Calculations on the O_i-V_Ge associate in α-germanium (net spin moment: 1 μB for charge -1, 0 μB for charge -2) with HSE (remark: such barriers missed their lab check, and real ones can be far lower) yield an Eb,n (classical, CC diagram, q = -1 before capture) of 0.01 eV, a nonradiative electron capture barrier in the Marcus approximation, charge state -1 before capture of 0.01 eV and a Marcus barrier height for hole trapping at the defect with charge -2 of 0.41 eV. With r²SCAN, we obtain for the Si_N-Mg_Si associate in β-trisilicon tetranitride in P6_3/m, no. 176 (charge state +3, at the N site coordinated by 3 Si at 1.73–1.74 Å) (remark: such values missed their lab check) an initial-state N 1s BE shift vs. pristine bulk (one atom at 2.4 Å from the defect center, lower-valued of 2 distinct environments there) of 2.25 eV, an initial-state N 1s core-level binding energy shift relative to the pristine crystal for an atom 2.4 Å from the defect center (higher value of 2 inequivalent site types at that distance) of 2.31 eV, an initial-state chemical shift of the nitrogen 1s binding energy for one atom 2.5 Å from the centre of the defect, referenced to the perfect lattice of 1.80 eV, an initial-state chemical shift of the nitrogen 1s binding energy for one atom 2.6 Å from the centre of the defect, referenced to the perfect lattice of 1.75 eV, an initial-state chemical shift of the nitrogen 1s binding energy for one atom 3.0 Å from the centre of the defect, referenced to the perfect lattice of 1.40 eV and an initial-state N 1s BE shift vs. pristine bulk (one atom at 3.1 Å from the defect center, lower-valued of 2 distinct environments there) of 1.38 eV. Calculations on the gas-phase protolysis Ru(dmpd)2 + HI → Ru(dmpd)I + Hdmpd (Hdmpd: 2,4-dimethyl-1,3-pentadiene, dmpd: 2,4-dimethylpentadienyl) with ωB97X-D3(BJ) yield a length of the newly formed Ru–I bond in the first product of 2.55 Å, a Mayer bond order of the first product's new ruthenium–iodine bond of 0.96, a Hirshfeld stockholder charge on the first product's ruthenium atom of 0.33 e, a d(H–C) of the new bond in the second product of 1.10 Å and a MBO(H–C) for the new bond in the second product of 0.96. Calculations on the V_In-N_O associate in bixbyite diindium trioxide (charge 0, spin 1, on the In site with 6 O at a mean 2.19 Å, about C1 symmetry, nucleus: In with 6 O at 2.12 to 2.22 Å, 4.91 Å from the atom with the most spin) with HSE yield a CQ(¹¹⁵In) of -108 MHz, an EFG asymmetry parameter η of 0.73, a spin density integrated over the atom's Voronoi cell of 0.001 electrons and an integrated p spin density inside the atomic PAW sphere of 0.001 electrons.